Computed values

At the HSE06 level, a N<sub>O</sub> center in zircon-type HfSiO<sub>4</sub> (remark: N_O(+5) may not be converged; the host may rearrange around N_O(+5)) shows a spin magnetic moment in the +5 charge state of 0 μ_B.
At the HSE06 level, the C<sub>O</sub>–Hf<sub>Si</sub> center in α-quartz SiO<sub>2</sub> in P3<sub>2</sub>21 (remark: C_O–Hf_Si(+3) has rearranged away from the named sites; C_O–Hf_Si(+3) may not be converged; the host may rearrange around C_O–Hf_Si(+3)) shows a spin magnetic moment in the +3 charge state of 1 μ_B.
According to HSE06, the C<sub>N</sub>–V<sub>N</sub> center in Si<sub>2</sub>N<sub>2</sub>O in Cmc2<sub>1</sub> (remark: C_N–v_N(0) can rearrange into a lower defect; C_N–v_N can rearrange into a lower defect) has a spin magnetic moment in the 0 charge state of 0 μ_B.
At the HSE06 level, the S<sub>C</sub>–C<sub>i</sub> center in 4H-SiC in P6<sub>3</sub>mc (remark: S_C–C_i(+2) is lower with its parts further apart) shows a spin magnetic moment in the +2 charge state of 0 μ_B.
According to HSE06, the Ga<sub>Zn</sub>–V<sub>O</sub> center in ZnO has a spin magnetic moment in the +3 charge state of 0 μ_B and a spin magnetic moment in the +1 charge state of 0 μ_B.
According to HSE06, a H<sub>i</sub> center in bixbyite In<sub>2</sub>O<sub>3</sub> has a spin magnetic moment in the +1 charge state of 0 μ_B.
At the HSE06 level, the Ga<sub>Al</sub>–Zr<sub>Al</sub> center in alpha-Al<sub>2</sub>O<sub>3</sub> in R-3c (remark: some electrons of Ga_Al–Zr_Al(-2) may be the host's own) shows a spin magnetic moment in the -2 charge state of 1 μ_B.
According to HSE06, the K<sub>Sn</sub>–K<sub>Sn</sub> center in α-SnO in P4/nmm has a spin magnetic moment in the -2 charge state of 0 μ_B.
According to HSE06, the Al<sub>Hf</sub>–Y<sub>Hf</sub> center in monoclinic HfO<sub>2</sub> in P2<sub>1</sub>/c (remark: the host may rearrange around Al_Hf–Y_Hf(0)) has a spin magnetic moment in the 0 charge state of 0 μ_B.
At the HSE06 level, the P<sub>Si</sub>–V<sub>Si</sub> center in ZrSiO<sub>4</sub> in I4<sub>1</sub>/amd (remark: the host may rearrange around P_Si–v_Si(+3); P_Si–v_Si(+3) has rearranged away from the named sites; P_Si–v_Si can rearrange into a lower defect; a lower state of P_Si–v_Si(+3) may be missing) shows a spin magnetic moment in the +3 charge state of 4 μ_B.
According to HSE06, the Al<sub>Zr</sub>–C<sub>O</sub> center in monoclinic ZrO<sub>2</sub> in P2<sub>1</sub>/c (remark: the host may rearrange around Al_Zr–C_O(+5); Al_Zr–C_O(+5) may not be converged) has a spin magnetic moment in the +5 charge state of 0 μ_B.
At the HSE06 level, the C<sub>Ga</sub>–Sc<sub>Ga</sub> center in GaN shows a spin magnetic moment in the +2 charge state of 1 μ_B, a spin magnetic moment in the +1 charge state of 0 μ_B and a spin magnetic moment in the 0 charge state of 1 μ_B.